Calculated properties

1. Ag2HgF6 (P-1, #2): r2SCAN+rVV10 total magnetic moment per atom 0.00 Bohr magnetons per atom